## H-covered diamond(110), reaction H(g) + H* → H2(g) (abstraction by a radical) at a surface C atom, 1.07 nm² cell
rev-vdW-DF2//r2SCAN+rVV10 results
remark: not checked against measurements
pre-reaction adsorption energy, negative when bound: -0.15 eV
E_rxn (separated products vs. separated reactants): -0.52 eV
energy of reaction from isolated reactants to adsorbed products, before any product desorbs: -0.61 eV
desorption energy of the gaseous product: 0.09 eV